{"compound": "O-site F dopant in a-InGaZnO₄ (270 K/ps quench)", "system": "original O-site coordination: 1 Ga + 2 In at 1.82, 2.14 and 2.32 Å, respectively", "method": "HSE06 (relaxed in HSE06)", "remark": "a learned potential made the glass; not checked against measurements; one site in one model", "Fermi level, counted upwards from the conduction band minimum, at which the ion takes two electrons and parts into a neutral O vacancy and a distant ion (charge +1) [eV]": 0.43}